First-principles data

Formula, Case, Method, Remark, Result
bare TiN(100), "reaction Ru(acac)2(CO)2 → C12H13O6Ru* + H* (by C-H scission, with the H going to the surface's N; Ru(acac)2(CO)2 = bis(acetylacetonato)dicarbonylruthenium) at a full inhibitor layer of bis(dimethylamino)dimethylsilane (bound by SiMe2(NMe2)2 → SiC4H12N* + C2H6N*; 1.1 per nm²), less one molecule per cell,, 1.78 nm² cell", r2SCAN+rVV10, -, q_Bader of the reacting Ti atom at the transition state 1.84 e; q_Bader of the reacting N atom at the transition state -1.73 e; q_Bader of the reacting C atom at the transition state -0.22 e; q_Bader of the reacting H atom at the transition state 0.34 e
clean Mo(110), "full inhibitor layer of (dimethylamino)dimethyl(3,3,3-trifluoropropyl)silane (bound by SiMe2(C2H4CF3)(NMe2) → SiC7H15NF3* + ½ H2), surface cell area 1.54 nm², 2.0 molecules nm⁻²", r2SCAN+rVV10, -, mean d_C-Mo at the adsorbate-surface interface 2.36 Å; mean d_N-Mo at the adsorbate-surface interface 2.44 Å; mean Bader charge of the largest adsorbed fragment of a molecule -0.69 e; Δμ per cell vs. the uninhibited surface (positive for positive end outward) 0.75 e Å
"Si(110), with one H on each top Si atom", "reaction Si-H* + Ru(tmm)(CO)3 → Si-Ru(CO)3(tmm·H)* (Ru(tmm)(CO)3 = tricarbonyl(trimethylenemethane)ruthenium), 1.25 nm² cell, gas at 10 Pa", transition-state theory on HSE06-D3(BJ)//r2SCAN+rVV10, "r2SCAN+rVV10 missed its lab check on sticking probabilities; from a constrained structure, not a true saddle; the product can fall back, so it assumes a further step that takes 1 s; with estimated vibrations", "log10 of the net rate per site in s⁻¹ at 150 °C, ignoring competing reactions -14.3; log10 of the net rate per site in s⁻¹ at 250 °C, ignoring competing reactions -13.6; log10 of the net rate per site in s⁻¹ at 350 °C, ignoring competing reactions -13.4; log10 of the net rate per site in s⁻¹ at 450 °C, ignoring competing reactions -13.3"
clean Cu(111), "bis(ethylcyclopentadienyl)ruthenium adsorbed on a full inhibitor layer of butyltrihydroxysilane (bound by Si(nBu)(OH)3 → SiC4H11O3* + ½ H2; 5.4 per nm²), less one molecule per cell,, 1.48 nm² supercell", r2SCAN+rVV10, the reference layer relaxed to a lower form, shortest H···H distance between the molecule and an inhibitor 2.27 Å; precursor Ru height above the top non-hydrogen atom of the undisturbed layer 2.4 Å; Bader net charge of the adsorbate 0.01 e
amorphous HfO2 surface with an OH density of 6.7 nm⁻², "reaction [C4H9S]* + HfCp2Me2 → Me* + [C4H9S]Hf(C5H5)2Me (HfCp2Me2 = bis(cyclopentadienyl)dimethylhafnium) at a full inhibitor layer of butanethiol (bound by BuSH + OH* → C4H9S* + H2O; 3.3 per nm²), less one molecule per cell,, at a gas pressure of 10 Pa, in a 1.19 nm² simulation cell", transition-state theory on optB88-vdW//r2SCAN+rVV10, not checked against measurements; an unconfirmed saddle; one patch of a glass that a learned potential made; with estimated vibrations, log10[k(250 °C)/s⁻¹] for the adsorbed precursor state reacting -0.5
W(110) with a (2×1) overlayer of 0.5 ML O in threefold hollow sites, "reaction Ru(tmm)(CO)3 → Ru(tmm)(CO)2* + CO* (Ru(tmm)(CO)3 = tricarbonyl(trimethylenemethane)ruthenium) at a full inhibitor layer of aniline (bound by aniline → C6H6N* + ½ H2; 3.5 per nm²), at a gas pressure of 10 Pa, in a 1.70 nm² simulation cell", transition-state theory on optB88-vdW//r2SCAN+rVV10, "not checked against measurements; from a constrained structure, not a true saddle; with estimated vibrations", Arrhenius activation energy of the surface reaction starting from the adsorbed state at 250 °C 3.77 eV; log10[k(250 °C)/s⁻¹] for the adsorbed precursor state reacting -25.3; log10 γ (γ = reaction probability per collision) at 250 °C -38.7
clean Ru(0001), "reaction imidazole → C3H3N2* + H* (by C-H scission), 1.01 nm² supercell", RPBE//r2SCAN+rVV10, r2SCAN+rVV10 missed its lab check on barriers; a lower path may exist, reaction barrier from the adsorbed state 0.26 eV; energy of the transition state with respect to the separated reactants 0.04 eV
"hydroxylated monoclinic ZrO2(-111), with 4.5 bridging OH per nm²", "reaction O-H* + Zr(NMe2)4 → O-Zr(NMe2)3* + HNMe2 (Zr(NMe2)4 = tetrakis(dimethylamido)zirconium) at a full inhibitor layer of acetylacetone (enol) (bound by Hacac + OH* → C5H7O2* + H2O; 3.0 per nm²), 1.33 nm² cell, gas at 10 Pa", transition-state theory on ωB97M-V//r2SCAN+rVV10, "not checked against measurements; the inhibitors move aside, over an unknown barrier; with estimated vibrations", "log10 of the net rate per site in s⁻¹ at 150 °C, ignoring competing reactions -31.5; log10 of the net rate per site in s⁻¹ at 250 °C, ignoring competing reactions -27.1; log10 of the net rate per site in s⁻¹ at 350 °C, ignoring competing reactions -24.0"
"OH-terminated disordered RuO2 layer on Ru(0001) at 3.8 OH/nm², modelling native ruthenium oxide", "reaction C4H9S* → C4H9* + S* at a full inhibitor layer of butanethiol (bound by BuSH + OH* → C4H9S* + H2O; 3.8 per nm²), 1.57 nm² supercell", r2SCAN+rVV10, this method missed its lab check on layers' densities and losses; a structure isn't fully relaxed; its electronic state is in doubt; one patch of a glass that a learned potential made; the products may lie far above their lowest places, reaction energy with products adsorbed 1.51 eV
(101) surface of α-cristobalite SiO2 at a coverage of 4.9 NH2 nm⁻², "reaction Mo(CO)6 → MoC6O6(NH2)* (in which the surface's Si-N bond parts, with what it took from the surface in brackets), 1.63 nm² supercell", rev-vdW-DF2//r2SCAN+rVV10, "not checked against measurements; the slab has a lower form; the surface is metastable, as it has a lower form", ΔE_rxn (separated reactants → adsorbed products) -0.31 eV
amorphous Al2O3 with 7.2 OH per nm², "reaction Si2H6 → SiH2(SiH3)* + H* (with one of the surface's OH pulled off it and onto the Si, so that the unit has no bond to the surface), 1.11 nm² cell", ωB97M-V//r2SCAN+rVV10, r2SCAN+rVV10 missed its lab check on barriers; a lower path may exist; includes a surface proton's move; one patch of a glass that a learned potential made; the saddle may be that of another motion; the slab has a lower form, reaction barrier from the adsorbed state 1.59 eV
a-MoO3 surface (4.1 OH nm⁻²) representing the native oxide of molybdenum, "tetrakis(dimethylamido)hafnium adsorbed on a full inhibitor layer of 3-hexyne (bound by hexyne + H* → C6H11*; 2.7 per nm²), less one molecule per cell,, 1.46 nm² supercell", r2SCAN+rVV10, one patch of a glass that a learned potential made, minimum H(molecule)–O(surface) distance 2.21 Å; precursor Hf height above the top non-hydrogen atom of the undisturbed layer 0.9 Å; Bader net charge of the adsorbate 0.30 e
"β-Si3N4(0001) with 6.0 OH and 6.0 NH per nm², carrying the product of Ru(chd)(CO)3 → Ru(chd)(CO)2* + CO", "reaction Ru(chd)(CO)2* + H2 → RuH(CO)2(chd·H)* (and then RuC8H10O2 leaves to the gas), 1.50 nm² cell", HSE06-D3(BJ)//r2SCAN+rVV10, not checked against measurements; a higher saddle may lie on the way; a lower path may exist; an unconfirmed saddle; the adsorbed and transition states count from slightly different forms of the surface; the reference surface relaxed to a lower form; the saddle may be that of another motion; the slab has a lower form, reaction barrier from the adsorbed state 0.84 eV; largest barrier from a minimum on the path itself 1.09 eV
"Co native oxide surface model: wurtzite CoO(0001), 5.7 OH/nm², all bridging", "reaction [C4H9O3P]H* + MoO2Cl2 → [C4H9O3P]MoOCl2(OH)* at a full inhibitor layer of butylphosphonic acid (bound by BuPO3H2 → PC4H10O3* + H*; 2.8 per nm²), 1.40 nm² supercell", rev-vdW-DF2//r2SCAN+rVV10, not checked against measurements; a chelated product may be lower; its electronic state is in doubt; this method nearly closes the oxide's gap, ΔE_rxn (separated reactants → adsorbed products) -0.88 eV
hydroxylated rutile SnO2(110) (4.7 terminal and 4.7 bridging OH per nm²), "reaction O-H* + Ru(tmm)(CO)3 → O-Ru(CO)3(tmm·H)* (Ru(tmm)(CO)3 = tricarbonyl(trimethylenemethane)ruthenium) at a full inhibitor layer of (dimethylamino)trimethylsilane (bound by SiMe3(NMe2) + H* → SiC3H9* + C2H7N; 2.3 per nm²), less one molecule per cell,, at a gas pressure of 10 Pa, in a 1.29 nm² simulation cell", transition-state theory on r2SCAN+rVV10, "not checked against measurements; sensitive to the slab's thickness; the product can fall back, so it assumes a further step that takes 1 s; with estimated vibrations", "log10 of the net rate per site in s⁻¹ at 150 °C, ignoring competing reactions -9.2; log10 of the net rate per site in s⁻¹ at 250 °C, ignoring competing reactions -9.4; log10 of the net rate per site in s⁻¹ at 350 °C, ignoring competing reactions -10.1"
bare C54 TiSi2(001) surface, "reaction [C2H3O2]* + Hf(NMe2)4 → NMe2* + [C2H3O2]Hf(NMe2)3* (Hf(NMe2)4 = tetrakis(dimethylamido)hafnium) at a full inhibitor layer of acetic acid (bound by AcOH → C2H3O2* + H*; 3.2 per nm²), at a gas pressure of 10 Pa, in a 1.57 nm² simulation cell", transition-state theory on r2SCAN+rVV10, "not checked against measurements; from a constrained structure, not a true saddle; the slab has a lower form; with estimated vibrations", log10(k_−1/s⁻¹) for the reverse step at 250 °C 11.7